Relaxed structures from a DFT study of these cases:
- bulk polar (Pca21) Hf0.5Zr0.5O2; ordered alloy, stress-free
- bulk rock-salt TiN; stress-free
- bulk fcc Al; stress-free
- a shorted capacitor of polar (Pca21) Hf0.5Zr0.5O2 (001) on Ti-ended TiN(111) and under Al(111); 8 cation planes thick, ordered alloy, rock-salt TiN and fcc Al strained to fit the film, abrupt single-domain model

They can include metastable forms, forms that only their symmetry keeps from distorting, and reference structures, such as a clean host or a free molecule. Many lattices were held, and may come from another functional. Learned potentials proposed many of the starting structures, and made any amorphous part.

A periodic stack of film and electrode (60 Al, 24 Hf, 30 N, 96 O, 40 Ti and 24 Zr atoms), relaxed in r2SCAN+rVV10 with its third lattice vector free:
274
Lattice="5.2453 0 0 0.0046 15.1053 0 0.4149 6.2369 41.6834" pbc="T T T"
Zr 2.562 2.474 0.001
Hf 5.186 4.975 0.004
Hf 5.223 9.937 0.068
Zr 2.591 12.59 0.088
O 0.822 1.519 0.711
O 3.474 5.915 0.656
O 0.842 6.604 0.726
O 3.44 0.825 0.807
O 3.489 10.97 0.789
O 0.848 11.571 0.797
O 4.112 3.493 1.073
O 1.476 3.943 1.077
O 4.128 8.554 1.131
O 1.493 8.971 1.245
O 4.143 13.603 1.224
O 1.467 13.98 1.155
Hf 0.228 2.544 2.457
Zr 2.855 4.916 2.453
Hf 0.262 7.601 2.517
Hf 0.246 12.631 2.536
Zr 2.867 14.973 2.549
Zr 2.869 9.954 2.556
O 4.624 0.878 3.236
O 1.978 1.586 3.175
O 4.625 5.896 3.16
O 2.002 6.613 3.179
O 4.655 10.922 3.232
O 2.022 11.669 3.212
O 3.915 3.537 3.676
O 1.273 3.935 3.678
O 3.944 8.552 3.733
O 1.299 8.967 3.771
O 3.942 13.592 3.768
O 1.286 14.008 3.753
Zr 2.525 2.551 5.008
Hf 5.15 4.894 4.991
Zr 2.53 7.582 5.05
Hf 5.157 9.928 5.055
Zr 2.533 12.623 5.071
Hf 5.15 14.97 5.05
O 0.759 1.574 5.706
O 3.39 5.854 5.661
O 0.75 6.603 5.69
O 3.38 10.885 5.689
O 0.754 11.642 5.723
O 3.377 15.931 5.681
O 4.103 3.516 6.24
O 1.455 3.94 6.239
O 4.096 8.546 6.282
O 1.453 8.964 6.291
O 4.097 13.59 6.296
O 1.451 14.009 6.289
Hf 0.247 2.572 7.539
Zr 2.87 4.903 7.542
Hf 0.248 7.598 7.559
Zr 2.868 9.939 7.578
Hf 0.248 12.64 7.572
Zr 2.87 14.983 7.575
O 2.016 1.615 8.186
O 4.645 5.879 8.205
O 2.025 6.642 8.175
O 4.652 10.913 8.218
O 2.027 11.682 8.193
O 4.654 15.956 8.209
O 3.947 3.523 8.786
O 1.302 3.95 8.787
O 3.952 8.554 8.81
O 1.305 8.976 8.813
O 3.952 13.597 8.815
O 1.307 14.018 8.815
Zr 2.525 2.559 10.078
Hf 5.146 4.893 10.067
Zr 2.527 7.588 10.088
Hf 5.148 9.927 10.085
Zr 2.53 12.628 10.094
Hf 5.15 14.969 10.083
O 3.367 5.842 10.691
O 0.736 6.626 10.711
O 3.365 10.876 10.696
O 0.736 11.664 10.716
O 3.365 15.916 10.689
O 0.741 16.702 10.714
O 4.086 3.515 11.325
O 1.44 3.947 11.325
O 4.084 8.547 11.338
O 1.441 8.977 11.337
O 4.087 13.587 11.338
O 1.441 14.016 11.337
Hf 0.25 2.572 12.589
Zr 2.871 4.903 12.603
Hf 0.25 7.603 12.595
Zr 2.872 9.937 12.612
Hf 0.251 12.638 12.595
Zr 2.872 14.976 12.608
O 4.678 5.847 13.198
O 2.049 6.673 13.173
O 4.683 10.877 13.195
O 2.052 11.711 13.169
O 4.685 15.917 13.189
O 2.052 16.748 13.171
O 3.965 3.503 13.862
O 1.317 3.957 13.864
O 3.968 8.535 13.87
O 1.318 8.988 13.87
O 3.968 13.573 13.865
O 1.321 14.024 13.866
Zr 2.509 2.545 15.104
Hf 5.126 4.906 15.097
Zr 2.509 7.574 15.109
Hf 5.125 9.933 15.1
Zr 2.512 12.608 15.104
Hf 5.131 14.974 15.089
O 3.314 5.79 15.601
O 0.69 6.678 15.637
O 3.312 10.82 15.587
O 0.687 11.714 15.623
O 3.32 15.862 15.583
O 0.693 16.751 15.628
O 4.03 3.49 16.426
O 1.379 3.979 16.425
O 4.025 8.522 16.434
O 1.378 9.004 16.428
O 4.033 13.566 16.42
O 1.381 14.047 16.419
Zr 2.877 4.861 17.609
Hf 0.26 7.624 17.587
Zr 2.868 9.901 17.605
Hf 0.261 12.659 17.564
Zr 2.879 14.941 17.593
Hf 0.269 17.691 17.566
O 4.658 5.847 18.012
O 2.031 6.66 18.023
O 4.668 10.88 17.998
O 2.054 11.729 17.983
O 4.669 15.928 18.009
O 2.07 16.77 17.978
Al 4.697 6.032 19.891
Al 2.073 6.531 19.912
Al 4.714 11.061 19.868
Al 2.082 11.59 19.876
Al 4.718 16.124 19.887
Al 2.09 16.624 19.868
Al 3.776 3.561 20.137
Al 1.134 3.955 20.14
Al 3.811 8.551 20.1
Al 1.175 9.019 20.121
Al 3.812 13.614 20.082
Al 1.173 14.059 20.095
Al 3.619 10.518 22.319
Al 2.354 13.061 22.339
Al 1.013 5.535 22.423
Al 2.339 8.007 22.383
Al 4.972 8.01 22.442
Al 1.006 10.591 22.397
Al 4.988 13.07 22.391
Al 1.022 15.637 22.375
Al 3.637 15.59 22.387
Al 2.349 18.105 22.409
Al 3.636 5.505 22.452
Al 4.981 18.117 22.452
Al 3.658 12.149 24.605
Al 2.338 9.647 24.71
Al 4.953 9.65 24.694
Al 1.039 12.219 24.709
Al 2.35 14.691 24.693
Al 4.98 14.71 24.707
Al 3.67 17.225 24.747
Al 2.348 4.621 24.804
Al 4.969 4.62 24.8
Al 1.022 7.099 24.76
Al 3.632 7.165 24.769
Al 1.058 17.266 24.758
Al 2.398 11.341 26.948
Al 3.656 13.736 26.918
Al 1.01 8.761 27.01
Al 4.993 11.328 26.987
Al 2.397 16.332 27.02
Al 5.039 16.385 27.03
Al 4.922 6.297 27.064
Al 1.034 13.859 27.123
Al 3.697 18.866 27.149
Al 2.3 6.27 27.157
Al 3.63 8.824 27.151
Al 1.078 18.879 27.267
Al 1.157 10.465 29.024
Al 3.765 15.253 29.002
Al 3.016 4.983 29.532
Al 0.418 5.724 29.549
Al 2.538 7.815 29.54
Al 3.719 10.566 29.531
Al 2.476 12.943 29.532
Al 5.098 12.861 29.539
Al 5.117 8.273 29.559
Al 1.069 15.304 29.564
Al 2.532 17.506 29.562
Al 5.193 17.953 29.573
Ti 1.16 10.68 31.701
Ti 3.784 15.183 31.692
Ti 3.831 6.183 31.755
Ti 1.167 7.605 31.824
Ti 3.77 9.13 31.826
Ti 3.785 12.162 31.826
Ti 1.164 13.685 31.828
Ti 1.162 16.731 31.828
Ti 3.801 18.259 31.829
Ti 1.212 19.682 31.783
N 2.057 6.119 32.919
N 2.021 9.158 32.909
N 4.672 10.654 32.925
N 2.033 12.164 32.935
N 4.654 13.685 32.928
N 2.051 15.198 32.924
N 4.655 16.697 32.908
N 4.685 19.748 32.92
N 4.673 7.655 32.954
N 2.061 18.209 32.95
Ti 5.535 6.135 34.122
Ti 2.921 7.646 34.134
Ti 5.551 9.171 34.112
Ti 2.906 10.665 34.117
Ti 5.542 12.162 34.124
Ti 2.922 13.689 34.12
Ti 5.528 15.189 34.109
Ti 2.931 16.696 34.101
Ti 5.559 18.222 34.128
Ti 2.927 19.737 34.111
N 3.788 6.143 35.348
N 3.797 15.175 35.346
N 1.178 16.688 35.341
N 3.803 18.21 35.332
N 1.175 19.731 35.347
N 1.166 7.656 35.354
N 3.789 9.16 35.36
N 1.174 10.668 35.361
N 3.791 12.169 35.364
N 1.165 13.674 35.363
Ti 2.046 6.139 36.59
Ti 4.675 7.648 36.602
Ti 2.039 9.157 36.621
Ti 4.661 10.662 36.623
Ti 2.052 12.174 36.625
Ti 4.677 13.671 36.632
Ti 2.064 15.188 36.592
Ti 4.664 16.688 36.584
Ti 2.063 18.218 36.579
Ti 4.651 19.747 36.578
N 2.951 16.707 37.739
N 5.571 18.207 37.732
N 5.509 6.144 37.787
N 2.9 7.648 37.794
N 5.568 9.172 37.811
N 2.945 10.651 37.846
N 5.526 12.178 37.816
N 2.915 13.678 37.81
N 5.541 15.179 37.805
N 2.904 19.725 37.757
Ti 1.234 16.688 38.84
Ti 3.827 18.199 38.823
Ti 3.699 6.124 38.918
Ti 1.104 7.644 38.924
Ti 3.843 9.1 38.904
Ti 1.199 10.7 38.897
Ti 3.748 15.211 38.932
Ti 1.158 19.741 38.86
Ti 3.802 12.169 38.955
Ti 1.19 13.676 38.966
O 4.75 16.765 40.007
O 2.128 18.242 40.011
O 1.87 6.065 40.184
O 4.661 7.521 40.153
O 4.545 19.77 40.241
O 1.873 15.281 40.282
Hf 5.526 21.26 41.644
Zr 2.946 13.798 41.673

A periodic stack of film and electrode (60 Al, 24 Hf, 30 N, 96 O, 40 Ti and 24 Zr atoms), relaxed in r2SCAN+rVV10 with its third lattice vector free:
274
Lattice="5.2453 0 0 0.0046 15.1053 0 0.6953 -1.0942 42.0013" pbc="T T T"
O 3.392 0.909 0.565
O 0.754 1.534 0.585
O 3.393 5.953 0.569
O 0.764 6.576 0.593
O 3.397 10.989 0.579
O 0.762 11.61 0.598
O 4.061 3.553 1.167
O 1.415 3.941 1.162
O 4.066 8.584 1.172
O 1.424 8.975 1.169
O 4.068 13.624 1.172
O 1.421 14.015 1.17
Hf 0.207 2.557 2.38
Zr 2.827 4.963 2.378
Hf 0.217 7.588 2.385
Zr 2.83 9.995 2.387
Hf 0.213 12.628 2.392
Zr 2.834 15.036 2.384
O 1.947 1.594 3.131
O 1.949 6.625 3.143
O 1.951 11.662 3.141
O 4.578 0.906 3.158
O 4.579 5.942 3.157
O 4.583 10.976 3.161
O 3.872 3.577 3.67
O 1.23 3.937 3.671
O 3.879 8.612 3.678
O 1.236 8.974 3.68
O 3.879 13.645 3.677
O 1.237 14.01 3.68
Hf 5.11 -0.123 4.931
Zr 2.493 2.583 4.928
Hf 5.113 4.912 4.925
Zr 2.5 7.62 4.933
Hf 5.118 9.949 4.931
Zr 2.497 12.656 4.935
O 3.359 0.876 5.661
O 0.731 1.557 5.69
O 3.366 5.918 5.663
O 0.741 6.592 5.7
O 3.368 10.951 5.665
O 0.741 11.628 5.7
O 4.073 3.56 6.204
O 1.428 3.934 6.203
O 4.079 8.6 6.218
O 1.437 8.972 6.218
O 4.076 13.629 6.222
O 1.43 14.005 6.215
Zr 2.813 -0.101 7.464
Hf 0.192 2.579 7.461
Zr 2.81 4.934 7.456
Hf 0.207 7.625 7.46
Zr 2.822 9.984 7.465
Hf 0.207 12.657 7.47
O 4.554 0.917 8.239
O 1.943 1.591 8.192
O 4.564 5.966 8.225
O 1.937 6.623 8.226
O 4.58 10.985 8.234
O 1.956 11.672 8.208
O 3.869 3.582 8.72
O 1.229 3.947 8.726
O 3.882 8.619 8.752
O 1.239 8.985 8.756
O 3.879 13.645 8.758
O 1.234 14.023 8.754
Hf 5.087 -0.113 10.015
Zr 2.501 2.55 9.995
Hf 5.123 4.939 9.966
Zr 2.506 7.626 10
Hf 5.118 9.963 9.999
Zr 2.491 12.668 10.017
O 0.706 1.58 10.709
O 3.394 5.957 10.747
O 0.753 11.627 10.748
O 3.382 0.908 10.816
O 0.77 6.583 10.813
O 3.384 10.967 10.762
O 4.074 3.598 11.213
O 1.433 3.943 11.253
O 4.106 8.605 11.304
O 1.461 8.975 11.303
O 4.056 13.642 11.315
O 1.416 14.015 11.287
Hf 5.42 2.611 12.476
Zr 2.818 4.943 12.498
Hf 0.252 7.639 12.549
Hf 5.452 12.639 12.52
Zr 2.787 -0.144 12.644
Zr 2.866 9.977 12.552
O 1.864 1.601 13.125
O 4.575 5.996 13.35
O 4.621 10.937 13.327
O 1.966 11.657 13.298
O 1.944 6.591 13.384
O 4.441 1.071 13.515
O 3.913 3.61 13.692
O 1.291 3.909 13.784
O 3.955 13.516 13.83
O 1.156 14.023 13.786
O 3.968 8.574 13.857
O 1.345 8.994 13.862
Zr 2.589 2.363 14.906
Hf 5.184 4.89 14.994
Hf 4.818 -0.132 15.135
Zr 2.533 7.629 15.135
Hf 5.127 9.92 15.089
Zr 2.423 12.776 15.06
O 0.979 1.267 15.936
O 1.17 11.301 16.039
O 3.817 11.283 15.997
O 3.919 3.756 16.101
O 1.241 6.191 16.052
O 3.877 6.27 16.096
O 1.312 3.66 16.312
O 0.979 13.773 16.276
O 3.745 1.292 16.428
O 1.224 8.764 16.395
O 3.894 8.777 16.379
O 3.712 13.746 16.545
Zr 2.234 0.061 17.192
Hf 5.217 7.358 17.348
Hf 5.137 2.644 17.381
Zr 2.582 4.987 17.392
Hf 5.112 12.338 17.378
Zr 2.571 10.087 17.488
O 3.43 3.009 18.638
O 0.793 10.745 18.628
O 0.87 1.324 18.658
O 3.441 11.994 18.651
O 0.766 13.586 18.805
O 3.344 -0.007 18.91
Ti 4.262 4.541 19.907
Ti 1.619 6.087 19.942
Ti 4.228 1.512 20.038
Ti 1.724 3.038 19.955
Ti 4.215 7.549 20.026
Ti 1.568 9.124 20.012
Ti 4.292 10.545 19.964
Ti 1.671 12.079 20.028
Ti 1.589 -0.007 20.101
Ti 4.249 13.6 20.068
N 2.499 1.524 21.141
N 5.156 3.027 21.085
N 2.515 4.55 21.094
N 5.123 6.053 21.064
N 2.461 7.581 21.062
N 5.092 9.058 21.118
N 2.514 10.568 21.137
N 5.137 12.079 21.127
N 5.1 0.005 21.172
N 2.499 13.596 21.171
Ti 3.391 0.012 22.327
Ti 0.762 1.523 22.323
Ti 3.379 3.047 22.3
Ti 0.735 4.547 22.258
Ti 3.37 6.045 22.274
Ti 0.758 7.549 22.285
Ti 3.366 9.064 22.293
Ti 0.723 10.576 22.32
Ti 3.374 12.079 22.325
Ti 0.756 13.596 22.339
N 1.638 3.042 23.544
N 4.263 4.549 23.536
N 1.629 6.048 23.536
N 4.246 7.555 23.544
N 1.621 9.064 23.548
N 1.63 0.019 23.573
N 4.254 1.538 23.56
N 4.245 10.57 23.561
N 1.622 12.081 23.565
N 4.25 13.596 23.57
Ti 5.112 0.017 24.803
Ti 2.519 1.52 24.807
Ti 5.129 3.026 24.792
Ti 2.504 4.557 24.769
Ti 5.14 6.051 24.78
Ti 2.493 7.546 24.791
Ti 5.116 9.064 24.774
Ti 2.508 10.579 24.782
Ti 5.127 12.074 24.795
Ti 2.493 13.598 24.785
N 3.396 0.016 26.012
N 0.751 1.514 25.989
N 3.392 3.03 25.973
N 0.775 4.557 25.973
N 3.379 6.056 25.973
N 0.776 7.554 25.991
N 3.371 9.061 25.951
N 0.74 10.591 25.988
N 3.36 12.065 25.99
N 0.745 13.606 25.956
Ti 1.641 -0.023 27.076
Ti 1.64 3.029 27.078
Ti 4.268 4.55 27.073
Ti 4.274 7.58 27.076
Ti 1.632 9.105 27.077
Ti 4.21 10.526 27.146
Ti 1.587 12.135 27.139
Ti 4.25 13.555 27.079
Ti 4.269 1.546 27.218
Ti 1.651 6.043 27.197
Al 1.71 1.384 29.342
Al 4.342 6.122 29.349
Al 2.879 13.848 29.346
Al 5.537 14.256 29.345
Al 5.568 3.724 29.379
Al 2.955 3.813 29.368
Al 2.924 8.398 29.351
Al 5.507 8.848 29.35
Al 2.366 10.942 29.352
Al 5.017 11.687 29.391
Al 4.264 1.379 29.921
Al 1.65 6.193 29.895
Al 4.49 7.768 31.722
Al 0.57 10.33 31.737
Al 1.774 12.853 31.651
Al 1.812 2.744 31.776
Al 3.201 10.299 31.803
Al 4.404 12.869 31.762
Al 3.041 0.216 31.906
Al 5.691 0.282 31.887
Al 3.109 5.284 31.899
Al 1.861 7.869 31.915
Al 4.436 2.897 31.998
Al 5.709 5.242 31.966
Al 4.483 9.416 34.121
Al 3.133 11.979 34.074
Al 5.759 11.963 34.059
Al 1.8 -0.667 34.192
Al 4.43 -0.622 34.171
Al 3.117 1.894 34.192
Al 5.745 1.892 34.176
Al 1.823 4.379 34.215
Al 3.149 6.933 34.169
Al 5.768 6.938 34.159
Al 1.853 9.493 34.163
Al 4.436 4.428 34.321
Al 1.836 11.086 36.419
Al 4.453 11.07 36.383
Al 1.824 0.985 36.474
Al 4.441 0.984 36.464
Al 1.832 6.03 36.465
Al 4.451 6.057 36.53
Al 3.14 8.537 36.507
Al 5.765 8.533 36.496
Al 5.751 13.547 36.493
Al 3.131 13.559 36.536
Al 3.122 3.491 36.602
Al 5.749 3.486 36.571
Al 5.758 0.123 38.742
Al 3.141 10.241 38.721
Al 5.765 10.244 38.69
Al 3.131 0.158 38.794
Al 3.135 5.226 38.825
Al 5.749 5.198 38.788
Al 1.81 2.601 38.901
Al 4.439 2.623 38.912
Al 1.822 7.686 38.898
Al 4.443 7.706 38.906
Al 1.815 12.7 38.897
Al 4.449 12.705 38.899
O 1.826 2.706 40.679
O 4.461 2.682 40.693
O 1.821 7.753 40.685
O 4.457 7.772 40.692
O 1.827 12.74 40.685
O 4.46 12.738 40.689
Zr 3.203 6.598 41.843
Zr 3.193 1.557 41.859
Hf 5.818 3.752 41.899
Hf 5.825 8.778 41.922
Zr 3.201 11.633 41.877
Hf 5.823 13.809 41.895
